First-principles data

ordered Hf0.5Zr0.5Al2 (F-43m) by PET-MAD-S 1.6 (machine-learned potential) => longitudinal wave velocity of the polycrystalline aggregate 6.369 km/s, polycrystalline shear wave velocity 4.010 km/s, Debye temperature from elastic constants 509.3 K
RuIrW2 (Cmmm) by PET-OMAD-S (machine-learned potential) => G_VRH 148.8 GPa, Young's modulus E in the Hill approximation 386.6 GPa, Voigt-Reuss-Hill Poisson ratio ν_VRH 0.299, longitudinal wave velocity of the polycrystalline aggregate 5.263 km/s, polycrystalline shear wave velocity 2.817 km/s, Debye temperature from elastic constants 382.9 K
Tl2H2IBr3 (Fmm2) by GGA-PBEsol => calculated energy band gap 1.83 eV
Ga3GeCN3 (Pm) by BEEF-vdW => calculated energy band gap 1.88 eV
PdK2ClBr3 (Amm2) by PBEsol+DMFT => max. long-lived d moment (PM state) 0.007 Bohr magnetons, largest instantaneous d-shell moment m_inst 0.803 Bohr magnetons
CaGe2As2 (C2/m) by r2SCAN+rVV10 => mean atomic volume 22.2 Å³ per atom
Sc2CdO4 (P-42m), constrained to the CdGa2O4 lattice by HSE => mean nearest-neighbour distance 1.955 angstrom, average distance from the Sc site to its 4 nearest neighbors 1.926 angstrom
SnTi2Ca2O8 (C2/m) by GGA-PBEsol => calculated energy band gap 3.05 eV
RhNaF6 (R-3) by LDA (remark: doubtful: it includes the strain energy of another functional's geometry) => E_f -1.95 eV atom⁻¹
CaNbO3 (I4/mcm) by PBEsol+DMFT => max. long-lived d moment (PM state) 0.220 Bohr magnetons, largest instantaneous d-shell moment m_inst 1.495 Bohr magnetons, quasiparticle mass enhancement 1.273
LaScO3 (C2/c) by r²SCAN => static dielectric constant κ 35.2; vs experiment: LaScO3 (Pnma): static permittivity 30 (298 K)
CdLiCsTeSe (C222_1) by SOGGA => mean atomic volume 29.8 Å³ per atom